Computed values

Crystal  Case  Method  Remark  Result
bare NiSi(010), in the setting Pnma, whose b is the shortest axis  reaction RuCp2 → Ru(C5H5)* + C5H5* (RuCp2 = bis(cyclopentadienyl)ruthenium), 1.13 nm² cell  rev-vdW-DF2//r2SCAN+rVV10  r2SCAN+rVV10 missed its lab check on barriers; a higher saddle may lie on the way; a structure isn't fully relaxed; crowded by its periodic images; the path was followed in a higher electronic state; the slab has a lower form  apparent activation energy relative to the separated reactants -0.55 eV
a-Al2O3 (7.2 OH/nm²)  reaction C10H23OSi* + H2 → C10H24OSi + H* at a full inhibitor layer of (dimethylamino)dimethyl(octyl)silane (bound by SiMe2(nOct)(NMe2) + H* → SiC10H23* + C2H7N; 2.7 per nm²), 1.11 nm² supercell  HSE06-D3(BJ)//r2SCAN+rVV10  r2SCAN+rVV10 missed its lab check on layers' densities and losses; crowded by its periodic images; one patch of a glass that a learned potential made; the slab has a lower form  apparent activation energy relative to the separated reactants 1.63 eV
amorphous TiO2 with 4.1 OH per nm², carrying the product of O-H* + Ru(chd)(CO)3 → O-Ru(CO)3(chd·H)*  reaction Ru(CO)3(chd·H)* + H2 → RuH(CO)3(chd·H)* + H* (with that H on an atom that held the fragment), 1.46 nm² supercell, gas pressure 10 Pa  transition-state theory on HSE06-D3(BJ)//r2SCAN+rVV10  not checked against measurements; one patch of a glass that a learned potential made; the product can fall back, so it assumes a further step that takes 1 s; the saddle may be that of another motion; with estimated vibrations  lg(r_net / s⁻¹) per site, competing pathways excluded, T = 150 °C -12.3; lg(r_net / s⁻¹) per site, competing pathways excluded, T = 250 °C -11.4; lg(r_net / s⁻¹) per site, competing pathways excluded, T = 350 °C -11.3; lg(r_net / s⁻¹) per site, competing pathways excluded, T = 450 °C -11.3
bare W(110)  reaction MoCl5 → MoCl4* + Cl* at a full inhibitor layer of (dimethylamino)dimethyl(3,3,3-trifluoropropyl)silane (bound by SiMe2(C2H4CF3)(NMe2) → SiC6H13NF3* + CH3*; 1.3 per nm²), less one molecule per cell,, 1.48 nm² cell, gas at 10 Pa  transition-state theory on r2SCAN+rVV10  not checked against measurements; a higher saddle may lie on the way; an unconfirmed saddle; other bonds change too; with estimated vibrations  lg(r_net / s⁻¹) per site, competing pathways excluded, T = 250 °C 4.1; lg(r_net / s⁻¹) per site, competing pathways excluded, T = 400 °C 4.1; lg(r_net / s⁻¹) per site, competing pathways excluded, T = 550 °C 4.0
bare TiN(100)  reaction Ru(EtCp)2 → C14H17Ru* + H* (by C-H scission, on the surface's metal atoms; Ru(EtCp)2 = bis(ethylcyclopentadienyl)ruthenium) at a full inhibitor layer of (dimethylamino)dimethyl(octyl)silane (bound by SiMe2(nOct)(NMe2) → SiC12H28N* + ½ H2; 1.1 per nm²), 1.78 nm² cell, gas at 10 Pa  transition-state theory on r2SCAN+rVV10  not checked against measurements; with estimated vibrations  log10 kr (reverse reaction, kr in s⁻¹) at 250 °C 11.0; base-10 logarithm of the reactive sticking coefficient, 250 °C -14.7
(0001) facet of hexagonal La2O3 bearing 10.0 hydroxyl (OH) groups per square nanometer  reaction [C6H6N]* + MoO2Cl2 → Cl* + [C6H6N]MoO2Cl at a full inhibitor layer of aniline (bound by aniline + OH* → C6H6N* + H2O; 3.3 per nm²), less one molecule per cell,, 1.20 nm² supercell, gas pressure 10 Pa  transition-state theory on optB88-vdW//r2SCAN+rVV10  not checked against measurements; from a constrained structure, not a true saddle; the products lie above the transition state; the slab has a lower form; the surface has many forms, and lower ones may exist; with estimated vibrations  lg(r_net / s⁻¹) per site, competing pathways excluded, T = 250 °C 4.2; lg(r_net / s⁻¹) per site, competing pathways excluded, T = 400 °C 4.2; lg(r_net / s⁻¹) per site, competing pathways excluded, T = 550 °C 4.1
Cu (111), bare  reaction HfCp(NMe2)3 → Hf(C5H5)(NMe2)2* + NMe2* (HfCp(NMe2)3 = (cyclopentadienyl)tris(dimethylamido)hafnium) at a full inhibitor layer of thiophene (bound by thiophene → C4H3S* + ½ H2; 4.7 per nm²), less one molecule per cell,, 1.48 nm² supercell  rev-vdW-DF2//r2SCAN+rVV10  not checked against measurements; a surface atom is drawn up, over an unknown barrier; the inhibitors move aside, over an unknown barrier  final-state energy with products adsorbed, relative to reactants at infinite separation 1.19 eV
α-cristobalite SiO2(101) with a surface Si-H density of 4.9 nm⁻²  reaction Si-H* + Hf(MeCp)2Me(OMe) → Si-OMe* + HfH(MeCp)2Me (Hf(MeCp)2Me(OMe) = methoxo(methyl)bis(methylcyclopentadienyl)hafnium), 1.63 nm² supercell, gas pressure 10 Pa  transition-state theory on ωB97M-V//r2SCAN+rVV10  r2SCAN+rVV10 missed its lab check on sticking probabilities; a lower path may exist  Arrhenius activation energy of the reaction from the adsorbed state at 250 °C 1.07 eV; log10(k/s⁻¹) from the adsorbed state at 250 °C -0.3; log10 kr (reverse reaction, kr in s⁻¹) at 250 °C 2.5; base-10 logarithm of the reactive sticking coefficient, 250 °C -12.6
wurtzite CoO(0001) with 5.7 bridging OH per nm² (a model of cobalt's native oxide)  reaction O-H* + Mo(NtBu)2(NMe2)2 → O-Mo(NtBu)(NHtBu)(NMe2)2* (Mo(NtBu)2(NMe2)2 = bis(tert-butylimido)bis(dimethylamido)molybdenum), 1.40 nm² cell  HSE06-D3(BJ)//r2SCAN+rVV10  not checked against measurements  final-state energy with products adsorbed, relative to reactants at infinite separation -1.73 eV
Mo (110), bare  reaction [C4H9O3P]H* + MoF6 → [C4H9O3P]MoF5* + HF at a full inhibitor layer of butylphosphonic acid (bound by BuPO3H2 → PC4H10O3* + ½ H2; 5.9 per nm²), 1.54 nm² supercell, gas pressure 10 Pa  transition-state theory on rev-vdW-DF2//r2SCAN+rVV10  not checked against measurements; each molecule is taken to wait as the bound ion; from a constrained structure, not a true saddle; its electronic state is in doubt; with estimated vibrations  base-10 logarithm of the reactive sticking coefficient, 400 °C -30.4
Ru (0001), bare  reaction C5H14NSi* → CH2* + C4H12NSi* at a full inhibitor layer of (dimethylamino)trimethylsilane (bound by SiMe3(NMe2) → SiC5H14N* + ½ H2; 1.9 per nm²), 1.57 nm² supercell  r2SCAN+rVV10  -  Si–C separation at the saddle point for the bond that breaks 2.05 Å; lower limit of the transition-state imaginary frequency 136 cm-1; ΔZPE‡ -0.03 eV
(2×1)-reconstructed Si0.5Ge0.5(100) with each dimer atom capped by one H  (cyclopentadienyl)tris(dimethylamido)hafnium adsorbed, 1.22 nm² supercell  r2SCAN+rVV10  not checked against measurements; one random arrangement of the alloy  molecular adsorption energy (negative if bound) -0.67 eV
bare Co(0001)  (1-ethyl-1,4-cyclohexadiene)(ethylbenzene)ruthenium adsorbed, 1.47 nm² cell, gas at 10 Pa  transition-state theory on r2SCAN+rVV10  the adsorbed molecule has a nearly broken bond  base-10 logarithm of the equilibrium fractional coverage of the intact adsorbate at 250 °C, without reactions 0.0
a-HfO2 (6.7 OH/nm²)  reaction O-H* + Y(MeCp)3 → O-Y(MeCp)2* + MeCpH (Y(MeCp)3 = tris(methylcyclopentadienyl)yttrium) at a full inhibitor layer of butanethiol (bound by BuSH + OH* → C4H9S* + H2O; 3.3 per nm²), 1.19 nm² supercell  rev-vdW-DF2//r2SCAN+rVV10  not checked against measurements; a spectator ligand has slipped on or left its metal; a surface atom is drawn up, over an unknown barrier; an unconfirmed saddle; one patch of a glass that a learned potential made  apparent activation energy relative to the separated reactants 1.33 eV; ΔE‡ shift of the TS level by the inhibitor (inhibited − uninhibited, best site on each) 2.15 eV
β-Si3N4(0001) surface terminated with 6.0 OH nm⁻² and 6.0 NH nm⁻²  reaction O-H* + Si(nPr)(OMe)3 → O-Si(nPr)(OMe)2* + MeOH (Si(nPr)(OMe)3 = trimethoxy(propyl)silane), 1.50 nm² supercell, gas pressure 10 Pa  transition-state theory on rev-vdW-DF2//r2SCAN+rVV10  this method missed its lab check on sticking probabilities; a lower path may exist; the slab has a lower form  lg(r_net / s⁻¹) per site, competing pathways excluded, T = 150 °C -6.7; lg(r_net / s⁻¹) per site, competing pathways excluded, T = 250 °C -6.2; lg(r_net / s⁻¹) per site, competing pathways excluded, T = 350 °C -5.8; lg(r_net / s⁻¹) per site, competing pathways excluded, T = 450 °C -5.5
hydroxylated rutile SnO2(110) surface, terminal OH density 4.7 nm⁻² and bridging OH density 4.7 nm⁻²  Mo(CO)6 adsorbed, 1.29 nm² supercell, gas pressure 10 Pa  transition-state theory on ωB97M-V//r2SCAN+rVV10  not checked against measurements; sensitive to the slab's thickness  base-10 logarithm of the equilibrium fractional coverage of the intact adsorbate at 250 °C, without reactions -9.1
amorphous WO3 with 4.1 OH per nm² (a model of tungsten's native oxide), carrying the product of O-H* + Ru(acac)2(CO)2 → O-Ru(acac)(CO)2* + Hacac  reaction Ru(acac)(CO)2* + H2 → RuH(CO)2* + Hacac, 1.46 nm² cell  HSE06-D3(BJ)//r2SCAN+rVV10  not checked against measurements; one patch of a glass that a learned potential made; the precursor's own reaction is doubtful  final-state energy with products adsorbed, relative to reactants at infinite separation -0.21 eV; ΔE, separated reactants → separated products 0.51 eV; energy required to desorb the gaseous product 0.73 eV
hydroxylated wurtzite ZnO(0001), with 5.6 bridging OH per nm²  reaction [C6H5N]H* + Hf(NMe2)4 → [C6H5N]Hf(NMe2)3* + HNMe2 (Hf(NMe2)4 = tetrakis(dimethylamido)hafnium) at a full inhibitor layer of aniline (bound by aniline + OH* → C6H6N* + H2O; 4.9 per nm²), 1.44 nm² cell, gas at 10 Pa  transition-state theory on optB88-vdW//r2SCAN+rVV10  not checked against measurements; from a constrained structure, not a true saddle; the polar slab has an unscreened field; with estimated vibrations  log10(k/s⁻¹) from the adsorbed state at 250 °C -66.6
hydroxylated monoclinic ZrO2(-111) facet bearing 4.5 bridging OH groups per square nanometer  reaction Ru(cymene)(chd) → Ru(cymene)* + chd (Ru(cymene)(chd) = (1,3-cyclohexadiene)(p-cymene)ruthenium), 1.33 nm² supercell, gas pressure 10 Pa  transition-state theory on optB88-vdW//r2SCAN+rVV10  r2SCAN+rVV10 missed its lab check on sticking probabilities; a higher saddle may lie on the way; a lower path may exist; an approximate top, which may be no true saddle; crowded by its periodic images; other bonds change too  Arrhenius activation energy of the reaction from the adsorbed state at 250 °C 2.28 eV; log10(k/s⁻¹) from the adsorbed state at 250 °C -7.7; log10 kr (reverse reaction, kr in s⁻¹) at 250 °C 3.1; base-10 logarithm of the reactive sticking coefficient, 250 °C -15.1
amorphous MoO3, OH coverage 4.1 nm⁻² (native MoOx model)  reaction O-H* + HfCl4 → O-HfCl3* + HCl at a full inhibitor layer of bis(dimethylamino)dimethylsilane (bound by SiMe2(NMe2)2 + H* → SiC4H12N* + C2H7N; 2.0 per nm²), less one molecule per cell,, 1.46 nm² supercell, gas pressure 10 Pa  transition-state theory on HSE06-D3(BJ)//r2SCAN+rVV10  not checked against measurements; an unconfirmed saddle; one patch of a glass that a learned potential made; with estimated vibrations  Arrhenius activation energy of the reaction from the adsorbed state at 250 °C 0.61 eV; log10(k/s⁻¹) from the adsorbed state at 250 °C 7.2; log10 kr (reverse reaction, kr in s⁻¹) at 250 °C 11.3; base-10 logarithm of the reactive sticking coefficient, 250 °C -0.1
Ir (111), bare  tricarbonyl(trimethylenemethane)ruthenium adsorbed on a full inhibitor layer of (dimethylamino)trimethylsilane (bound by SiMe3(NMe2) → SiC5H14N* + ½ H2; 1.9 per nm²), less one molecule per cell,, 1.59 nm² supercell, gas pressure 10 Pa  transition-state theory on rev-vdW-DF2//r2SCAN+rVV10  not checked against measurements; with estimated vibrations  base-10 logarithm of the equilibrium fractional coverage of the intact adsorbate at 250 °C, without reactions -5.3
Cu2O(100) model of the Cu native oxide, with 5.6 bridging OH sites per nm²  reaction Ru(cymene)(chd) → C16H21Ru* + H* (by C-H scission, and then H2O leaves to the gas, taking the surface's OH with it; Ru(cymene)(chd) = (1,3-cyclohexadiene)(p-cymene)ruthenium), 1.43 nm² supercell  HSE06-D3(BJ)//r2SCAN+rVV10  r2SCAN+rVV10 missed its lab check on barriers; a lower path may exist  apparent activation energy relative to the separated reactants 0.29 eV
(2×1)-reconstructed Si(100) with each dimer capped by one OH and one H (OH groups all on the same side of the row)  reaction O-H* + HfCp(NMe2)3 → O-Hf(NMe2)3* + CpH (HfCp(NMe2)3 = (cyclopentadienyl)tris(dimethylamido)hafnium), 1.18 nm² supercell  r2SCAN+rVV10  not checked against measurements  final-state energy with products adsorbed, relative to reactants at infinite separation -0.68 eV; ΔE, separated reactants → separated products -0.59 eV; overall energy change from isolated reactants to isolated products (with annealing of the surface) -0.70 eV; energy required to desorb the gaseous product 0.08 eV
H/Ge(100)-(2×1) at one H per dimer atom  reaction MoOCl4 → MoOCl3* + Cl*, 1.28 nm² supercell  r2SCAN+rVV10  -  Mo-Ge distance in the product between the atoms that were meant to bond 3.31 Å; length of the Cl-Ge bond created by the reaction, measured in the product 2.35 Å